Simulation summary

| Compound | Space group | experiment | Method | Computed minimum direct band gap [eV] |
|---|---|---|---|---|
| orthorhombic HfO8Zr3 | Immm, #71 | - | DFT-HSE06 | 5.229 |
| bridgmanite (MgSiO3) | Pnma | MgSiO3 (enstatite, Pbca): band gap 8.8 eV (300 K, normal-incidence specular reflectance) | DFT-HSE06 | 7.895 |
| trigonal B2Br8Mg | P-3m1, #164 | - | PBE0@PBE | 4.085 |
| rocksalt rubidium chloride | Fm-3m, #225 | band gap 8.29 eV | DFT-PBE | 4.958 |